Q: What does BEEF-vdW give for a (11-20) film of BaPdP (about 8 Å thick (on the ordered crystal's own axes), with La for the outermost Ba)?
A: The work function is 4.0 eV.

Task: estimate the v2-sregTM result for the (101) surface of Pd3CuGa2 [P4/mmm] (11.7 Å film).
Answer: work function 4.5 eV

Q: What does r2SCAN+SOC give for a (100)-oriented surface of C2 Ca1 Ru2 [I4/mmm] (5.7 Å thick film) (remark: doubtful)?
A: The work function is 4.4 eV.

Task: estimate the DFT-HSE06 result for a (10-10)-oriented surface of Ge2 Hf1 Rh3 [P6$_{3}$/mmc] (7.3 Å thick film).
Answer: work function 4.7 eV

Task: estimate the DFT (LDA) result for a (10-10)-oriented surface of Co1 Sn1 [P6$_{3}$/mmc] (13.3 Å thick film).
Answer: work function 4.5 eV

Q: What does optB88-vdW give for the (100) surface of WRu3 [I4/mmm] (5.7 Å film)?
A: The work function is 5.0 eV.

Q: What does rVV10 give for a 2D slab of Cl4 K1 O1 Os1 [C2/m] (layer count 2)?
A: The work function is 6.9 eV.

Q: What does DFT-PBEsol give for a (10-10)-oriented surface of Au2 Ba1 Mg1 Zn2 [P-3m1] (7.8 Å thick film)?
A: The work function is 2.9 eV.

Q: What does r2SCAN+SOC give for a (100)-oriented surface of Ag3 Au4 In2 [C2/m] (8.8 Å thick film)?
A: The work function is 4.3 eV.

Task: estimate the vdW-DF-cx result for a film with its surfaces parallel to the (010) planes of Ni1 Pd1 Sn1 (thickness ≈ 9 Å, indices referred to the ordered cell, Au substituted for the outermost Pd).
Answer: work function 4.5 eV

Q: What does HISS give for a (100)-oriented surface of Ga1 Rh2 Si1 Y1 [P4/nmm] (6.1 Å thick film)?
A: The work function is 4.1 eV.

Task: estimate the GAM result for a (10-10)-oriented surface of Pb1 Yb1 Zn1 [P6$_{3}$mc] (12.2 Å thick film).
Answer: work function 4.0 eV

Task: estimate the DFT-HSE06 result for a sheet of Sn3CuO4 [Amm2] (2 layers) (remark: doubtful).
Answer: work function 4.8 eV

Q: What does DFT-HSE06 give for a (110)-oriented surface of C1 N3 Nb2 Ti2 [P4/mmm] (4.3 Å thick film)?
A: The work function is 2.8 eV.

Task: estimate the DFT (LDA) result for a (010)-oriented surface of Ag3 Al5 [Cm] (5.8 Å thick film).
Answer: work function 4.4 eV

Q: What does HISS give for a (010)-oriented surface of La1 Pt2 Y1 [Amm2] (7.6 Å thick film)?
A: The work function is 3.1 eV.

Q: What does DFT-r2SCAN give for a (101)-oriented surface of Al1 Hf4 P1 [P4/mcc] (4.1 Å thick film)?
A: The work function is 3.8 eV.

Task: estimate the DFT-PBEsol result for a (110)-oriented surface of Sb1 Sc1 Se1 [P4/nmm] (5.4 Å thick film).
Answer: work function 3.6 eV

Q: What does DFT-HSE06 give for the (101) surface of La3V2N6 [I4/mmm] (3.8 Å film)?
A: The work function is 2.4 eV.

Q: What does HSEsol+SOC give for a (11-20)-oriented surface of La2 Rh1 Se1 [R-3m] (6.2 Å thick film)?
A: The work function is 3.0 eV.

Q: What does DFT-HSE06 give for the (110) surface of SrCa2Al [P4/mmm] (8.0 Å film)?
A: The work function is 2.8 eV.

Task: estimate the SOGGA result for the (100) surface of Mg5In2Ga [I4/mmm] (11.1 Å film).
Answer: work function 3.8 eV

Task: estimate the DFT-HSE06 result for a (11-20)-oriented surface of C3 Nb1 Ti2 [P-3m1] (9.2 Å thick film).
Answer: work function 3.8 eV

Task: estimate the DFT (LDA) result for a (110) film of MgY2Sc (about 7 Å thick, with Cd for the outermost Mg).
Answer: work function 3.2 eV